DFT results

Task: estimate the rev-vdW-DF2 result for the transition state of phosphorus in-diffusion at the Si–Ti-terminated TiSi(210) surface (axes b < c < a, 1.0 P atoms/nm², between its most stable site up to 2.15 Å deep and that 2.15 to 4.3 Å deep) (remark: the saddle leads to a state with a displaced host atom).
Answer: height of P above the clean surface's top atoms -3.69 Å, distance from P to the nearest Ti 2.23 Å, distance from P to the nearest Si 2.39 Å and Bader charge of P -1.27 e